Simulation summary

With SevenNet-l3i5 (machine-learned potential), we obtain for WRh5Al4 (P4/mmm) a Voigt–Reuss–Hill shear modulus of 66.31 GPa, a Hill Young's modulus EH of 179.8 GPa, an elastic stiffness c11 of 281.2 GPa, an elastic stiffness c12 of 174.0 GPa, an elastic stiffness c13 of 180.9 GPa and an elastic stiffness c33 of 241.2 GPa. Calculations on Ge2In2STe4 (P-3m1) with LDA (remark: doubtful: the cell is unstable against strain in DFT) yield a Voigt–Reuss–Hill shear modulus of 12.30 GPa, a Hill Young's modulus EH of 33.33 GPa, an elastic stiffness c11 of 83.18 GPa, an elastic stiffness c12 of 34.35 GPa, an elastic stiffness c13 of 22.94 GPa and an elastic stiffness c33 of 42.43 GPa. Calculations on TiMoSi (Ima2) with PET-MAD-S 1.6 (machine-learned potential) yield a Voigt–Reuss–Hill shear modulus of 115.2 GPa, a Hill Young's modulus EH of 281.1 GPa, an ω_max(Γ) of the simulation cell of 426.6 cm⁻¹, a ΔE_mix vs. I4/mcm Ti2Si and I4/mcm Mo2Si of -74.18 meV atom⁻¹, a Poisson's ratio (Hill) of 0.220 and a speed of sound (longitudinal, polycrystalline) of 7.053 km s⁻¹. With SevenNet-l3i5 (machine-learned potential), we obtain for TmLa2O4I (P4/mmm) a Voigt–Reuss–Hill shear modulus of 32.43 GPa, a Hill Young's modulus EH of 83.72 GPa, an elastic stiffness c11 of 139.9 GPa, an elastic stiffness c12 of 55.35 GPa, an elastic stiffness c13 of 30.93 GPa and an elastic stiffness c33 of 101.2 GPa. Calculations on LaPd2Si (R-3m) with PET-OMAD-S (machine-learned potential) yield a Voigt–Reuss–Hill shear modulus of 21.14 GPa, a Hill Young's modulus EH of 59.17 GPa, an elastic stiffness c11 of 155.3 GPa, an elastic stiffness c12 of 81.81 GPa, an elastic stiffness c13 of 73.75 GPa and an elastic stiffness c33 of 124.1 GPa. With Stillinger-Weber (force field), we obtain for Cd5ZnSSe5 (R3) a Voigt–Reuss–Hill shear modulus of 32.77 GPa, a Hill Young's modulus EH of 82.47 GPa, an elastic stiffness c11 of 101.7 GPa, an elastic stiffness c12 of 36.03 GPa, an elastic stiffness c13 of 32.17 GPa and an elastic stiffness c33 of 107.6 GPa. Calculations on SrGa2SiN4 (I-42m) with PET-MAD-S 1.6 (machine-learned potential) yield a Voigt–Reuss–Hill shear modulus of 77.57 GPa, a Hill Young's modulus EH of 198.7 GPa, an elastic stiffness c11 of 304.2 GPa, an elastic stiffness c12 of 107.8 GPa, an elastic stiffness c13 of 130.6 GPa and an elastic stiffness c33 of 137.8 GPa. Calculations on YIn2ScO6 (P1) with SevenNet-0 (machine-learned potential) yield a Voigt–Reuss–Hill shear modulus of 53.84 GPa, a Hill Young's modulus EH of 143.6 GPa, a Poisson's ratio (Hill) of 0.334, a speed of sound (longitudinal, polycrystalline) of 6.235 km s⁻¹, a polycrystalline shear wave velocity of 3.114 km s⁻¹ and a Debye temperature ΘD from the average sound velocity of 434.2 K. With PET-OMAD-S (machine-learned potential), we obtain for Ta4C (I41/amd) a Voigt–Reuss–Hill shear modulus of 100.5 GPa, a Hill Young's modulus EH of 264.3 GPa, an elastic stiffness c11 of 401.8 GPa, an elastic stiffness c12 of 169.2 GPa, an elastic stiffness c13 of 159.0 GPa and an elastic stiffness c33 of 367.5 GPa. With SevenNet-0 (machine-learned potential), we obtain for Ti2TaSi2 (P4/mbm) a Voigt–Reuss–Hill shear modulus of 72.39 GPa, a Hill Young's modulus EH of 189.2 GPa, an elastic stiffness c11 of 275.6 GPa, an elastic stiffness c12 of 125.9 GPa, an elastic stiffness c13 of 122.4 GPa and an elastic stiffness c33 of 199.2 GPa. Calculations on KNa2Ag3SbP (R3m) with PET-OMAD-S (machine-learned potential) yield a Voigt–Reuss–Hill shear modulus of 13.15 GPa, a Hill Young's modulus EH of 34.31 GPa, an elastic stiffness c11 of 50.52 GPa, an elastic stiffness c12 of 20.91 GPa, an elastic stiffness c13 of 19.24 GPa and an elastic stiffness c33 of 44.39 GPa. When CdSe (P63mc) at ambient pressure is measured, the shear modulus is 15.3 GPa and the Young's modulus is 42 GPa. When CdSe (hexagonal, P63mc) at ambient pressure is measured, the C11 is 70.46 GPa (single crystal, 298 K) and the C12 is 45.16 GPa (single crystal, 298 K). When CdSe (hexagonal, point group 6mm, P63mc) at ambient pressure is measured, the C13 is 39.3 GPa (single crystal). Calculations on wurtzite CdSe (P63mc) (at 4 GPa) with GGA-PBEsol yield a Voigt–Reuss–Hill shear modulus of 11.59 GPa, a Hill Young's modulus EH of 32.97 GPa, an elastic stiffness c11 of 85.88 GPa, an elastic stiffness c12 of 66.14 GPa and an elastic stiffness c13 of 57.87 GPa. With PET-MAD-S 1.6 (machine-learned potential), we obtain for Mg3CdSe2Te2 (R3m) a Voigt–Reuss–Hill shear modulus of 15.32 GPa, a Hill Young's modulus EH of 40.86 GPa, an elastic stiffness c11 of 64.85 GPa, an elastic stiffness c12 of 29.87 GPa, an elastic stiffness c13 of 26.51 GPa and an elastic stiffness c33 of 72.07 GPa. With PET-OMat-S (machine-learned potential), we obtain for ordered PbSe1.25S0.75 (Cm) a Voigt–Reuss–Hill shear modulus of 14.16 GPa, a Hill Young's modulus EH of 36.44 GPa, an ω_max(Γ) of the simulation cell of 242.6 cm⁻¹, a ΔE_mix vs. Fd-3m PbS2 and Fd-3m PbSe2 of 1.432 meV atom⁻¹, a Poisson's ratio (Hill) of 0.287 and a speed of sound (longitudinal, polycrystalline) of 2.738 km s⁻¹. Calculations on Mg4Ta2O9 (P63/m) with GGA-PBEsol yield a Voigt–Reuss–Hill shear modulus of 66.07 GPa, a Hill Young's modulus EH of 169.0 GPa, an elastic stiffness c11 of 272.5 GPa, an elastic stiffness c12 of 114.5 GPa and an elastic stiffness c13 of 58.73 GPa. Calculations on CrFe5Ir2N2 (I4/mmm) with PET-OMat-S (machine-learned potential) yield a Voigt–Reuss–Hill shear modulus of 73.18 GPa, a Hill Young's modulus EH of 176.4 GPa, an ω_max(Γ) of the simulation cell of 608.9 cm⁻¹, a Poisson's ratio (Hill) of 0.206, a speed of sound (longitudinal, polycrystalline) of 4.211 km s⁻¹ and a polycrystalline shear wave velocity of 2.563 km s⁻¹.